Computed values

1. tetragonal Ag₄Bi₃SbO₄S₄ (#107): rev-vdW-DF2 volume 18 Å3/atom
2. cubic Si₈C₇Ge (#216), neutral C interstitial, 64-atom supercell, referenced to the pure elements: DFT-LDA (remark: doubtful: it includes the strain energy of another functional's geometry) formation energy E_f 4.2 eV
3. rhombohedral In₅Te₂Se₂S (#160): SevenNet-l3i5 (machine-learned potential) enthalpy of formation -0.4 eV atom⁻¹
4. trigonal Ba₃Ru₂NiO₉ (#164), Mn-for-Ru substitution, substitution level 1/4: HSE (remark: not the ground state) mean density of states in a window of roughly ±0.4 eV centred on EF 0.122 states/eV per atom, near-EF spin polarization 97.20 %, net μ_spin per cell 15 μB, max. atomic spin moment ms 2.724 μB
5. orthorhombic GeS (#62): MS2 (remark: doubtful: it includes the strain energy of another functional's geometry) enthalpy of formation -0.3 eV atom⁻¹; vs lab value: formation enthalpy -69 kJ/mol (orthorhombic)
6. tetragonal LaCu₂GeSi (#107): N12 mean density of states in a window of roughly ±0.4 eV centred on EF 0.299 states/eV per atom
7. orthorhombic Rb₈Na₄Bi₃As (#44): GGA-PBEsol average distance from As to its 3 nearest neighbors 3.205 Å
8. orthorhombic La₅PAs₄ (#71), (010)-oriented surface, film thickness 12.2 Å: HISS calculated E_gap 0.3 eV